Calculated properties

compound, space group, method, result, observed
ZrVZn, P-4m2, r2SCAN, density 6.85 g/cm³; energy above competing phases 36 meV/atom; cohesive energy 4.12 eV/atom; states at Fermi level 0.73 per eV per atom, -
Pt3S2, #166, r2SCAN+rVV10, density 12.60 g/cm³; energy above competing phases 138 meV/atom; cohesive energy 5.18 eV/atom; states at Fermi level 0.24 per eV per atom, -
FeBi, C2/m, r2SCAN+rVV10, density 9.46 g/cm³; energy above competing phases 84 meV/atom; cohesive energy 3.65 eV/atom; states at Fermi level 0.51 per eV per atom, -
ScIO7Se, #143, r2SCAN, density 3.68 g/cm³; energy above competing phases 21 meV/atom; cohesive energy 4.12 eV/atom, -
CoSrSb2S5, #14, r2SCAN, density 4.16 g/cm³; energy above competing phases 61 meV/atom; cohesive energy 3.73 eV/atom, -
MoZrO5, #20, r2SCAN+rVV10, density 4.70 g/cm³; energy above competing phases 77 meV/atom; cohesive energy 6.50 eV/atom, -
Sc3LaO6, #7, r2SCAN, density 4.99 g/cm³; energy above competing phases 65 meV/atom; cohesive energy 7.09 eV/atom, -
SnGd2O5, #19, r2SCAN+rVV10, density 7.91 g/cm³; energy above competing phases 71 meV/atom; cohesive energy 6.37 eV/atom, -
CoHf2SrP4, #10, r2SCAN, density 6.62 g/cm³; cohesive energy 5.15 eV/atom; states at Fermi level 0.23 per eV per atom, -
Co4Ge5, #116, r2SCAN, density 8.05 g/cm³; energy above competing phases 73 meV/atom; cohesive energy 4.28 eV/atom; states at Fermi level 0.06 per eV per atom, -
Cd2VO7P, #4, r2SCAN, density 4.82 g/cm³; energy above competing phases -10 meV/atom; cohesive energy 4.88 eV/atom, -
SnGeO, #186, r2SCAN+rVV10, density 4.44 g/cm³; energy above competing phases 421 meV/atom; cohesive energy 4.01 eV/atom; states at Fermi level 0.10 per eV per atom, -
Y2Ca2O5, #139, r2SCAN, density 3.45 g/cm³; energy above competing phases 313 meV/atom; cohesive energy 6.22 eV/atom, -
CaSiF6, R-3, r2SCAN, density 2.80 g/cm³; energy above competing phases -65 meV/atom; cohesive energy 5.27 eV/atom, CaSiF6 (phase not stated): density = 2.66 g/cm³ (291 K)
VInO4, #15, r2SCAN, density 5.16 g/cm³; cohesive energy 5.30 eV/atom, VInO4 (phase not stated): density = 4.61 g/cm³ (crystalline phase)
Bi3Ag, #11, r2SCAN+rVV10, density 9.88 g/cm³; energy above competing phases 20 meV/atom; cohesive energy 2.68 eV/atom; states at Fermi level 0.17 per eV per atom, -
Si2BAs, #21, r2SCAN, density 3.63 g/cm³; energy above competing phases 31 meV/atom; states at Fermi level 0.02 per eV per atom, -
HfNi2BaO6, #1, r2SCAN+U, density 7.20 g/cm³; energy above competing phases 57 meV/atom, -
Co3Mn, #71, r2SCAN, density 8.34 g/cm³; energy above competing phases 6 meV/atom; cohesive energy 4.47 eV/atom; states at Fermi level 0.53 per eV per atom, -
Al2ZnSrS5, #33, r2SCAN, density 2.77 g/cm³; cohesive energy 4.25 eV/atom, -
SnFeSe2O6, #2, r2SCAN+U+rVV10, density 4.98 g/cm³; energy above competing phases 67 meV/atom, -
Ba3Sb2, #62, r2SCAN+rVV10, density 5.02 g/cm³; energy above competing phases -18 meV/atom; cohesive energy 3.75 eV/atom, -
Mo2Ba3As4, #8, r2SCAN, density 5.71 g/cm³; energy above competing phases 38 meV/atom; cohesive energy 4.14 eV/atom; states at Fermi level 0.33 per eV per atom, -
ScFeCaO4, #129, r2SCAN+U, density 3.79 g/cm³; energy above competing phases 282 meV/atom, -
NaAuHfO3, Pmma, r2SCAN, density 8.33 g/cm³; energy above competing phases 283 meV/atom; cohesive energy 5.37 eV/atom, -
In2Ca2SrN4, #58, r2SCAN, density 4.97 g/cm³; energy above competing phases 126 meV/atom; cohesive energy 3.92 eV/atom, -
IrCa3O5, #51, r2SCAN, density 5.11 g/cm³; energy above competing phases 37 meV/atom; cohesive energy 5.52 eV/atom; states at Fermi level 0.11 per eV per atom, -
GdTaB4, Pbam, r2SCAN, density 9.53 g/cm³; energy above competing phases 88 meV/atom; cohesive energy 6.78 eV/atom; states at Fermi level 0.14 per eV per atom, -
AlLiKRbH6, #166, r2SCAN, density 2.13 g/cm³; energy above competing phases 6 meV/atom; cohesive energy 2.44 eV/atom, -
Sn3TiO5, #14, r2SCAN+rVV10, density 5.68 g/cm³; energy above competing phases 54 meV/atom; cohesive energy 5.33 eV/atom, -
AuMgYO3, #12, r2SCAN, density 6.26 g/cm³; energy above competing phases 277 meV/atom; cohesive energy 5.34 eV/atom, -
Cr2HoO5, #63, r2SCAN+U, density 5.91 g/cm³; energy above competing phases 142 meV/atom; states at Fermi level 0.35 per eV per atom, -